DFT results

Formula & Space group & Theory & Result \\
\hline
Tl2InI5 & Cm & r2SCAN+rVV10 & In–I nearest-neighbor distance 2.74 Å; Tl–I nearest-neighbor distance 3.38 Å \\
CaMg3Cu2 & P6/mmm & r2SCAN & Mg–Cu nearest-neighbor distance 2.70 Å; Ca–Cu nearest-neighbor distance 3.06 Å \\
LaPd3In2 & Pnma & r2SCAN & Pd–In nearest-neighbor distance 2.72 Å; La–Pd nearest-neighbor distance 2.94 Å \\
Au5In2Sb2 & P-3m1 & r2SCAN & NN Au–Au separation 2.78 Å; Au–In nearest-neighbor distance 2.80 Å; Au–Sb nearest-neighbor distance 2.84 Å \\
ZrTi2Ga4 & I4/mmm & r2SCAN & NN Ga–Ga separation 2.55 Å; NN Ti–Ti separation 2.72 Å; Zr–Ga nearest-neighbor distance 2.81 Å \\
Sm2PdGa12 & P4/nbm & r2SCAN & NN Ga–Ga separation 2.43 Å; Pd–Ga nearest-neighbor distance 2.54 Å; Sm–Ga nearest-neighbor distance 3.16 Å \\
Ac6NpO12 & R-3 & r2SCAN+U & Np–O nearest-neighbor distance 2.10 Å; Ac–O nearest-neighbor distance 2.44 Å \\
YRhZn & P-62m & r2SCAN & Rh–Zn nearest-neighbor distance 2.60 Å; Y–Rh nearest-neighbor distance 2.89 Å \\